DFT results

r2SCAN meta-GGA run on HfMoSi2C4 [P3m1], neutral C vacancy (next to 1 Mo and 3 Si), 32-atom cell finished: average outward movement of the atoms coordinating the defect site = -0.164 Å, largest host-atom relaxation distance = 0.505 Å
DFT (PBEsol) run on MnS2 [Pa-3], neutral Mn vacancy, 24-atom cell finished: average outward movement of the atoms coordinating the defect site = 0.085 Å, largest host-atom relaxation distance = 0.085 Å